Calculated properties

With PBEsol, we obtain for a (0001) slab of beta-silicon nitride (thickness t = 5.8 Å) an IP of 6.23 eV.
With PBEsol, we obtain for a (11-20) slab of GaAl2As3 (P3m1, #156) (thickness t = 4.0 Å) an IP of 5.52 eV.
With HSE06@PBE, we obtain for a (010) slab of SnSi5 (Imm2, #44) (H-capped slab of thickness 11.9 Å) an IP of 4.62 eV.
Calculations on a (100) slab of AlGa2As3 (I-4m2, #119) (thickness t = 10.2 Å) with HSEsol yield an IP of 5.55 eV.
With PBE+D3(BJ), we obtain for a 2D slab of BiSbS2I2 (Pmc2_1, #26) (1-layer) an IP of 6.19 eV.
Calculations on a (100) slab of rutile hafnia (thickness t = 12.1 Å) with HSE06@PBE yield an IP of 8.98 eV.
As measured, SnO (P4/nmm) has an ionisation energy of 4.65 eV (film, p-type, measured in air, photoelectron spectroscopy in air). With PBEsol+D3, we obtain for a sheet of SnO (Pmn21) (4 layers) an IP of 4.76 eV.
Calculations on a (010) slab of α-lead(II) fluoride (thickness t = 7.7 Å) with HSE06@PBE yield an IP of 7.62 eV.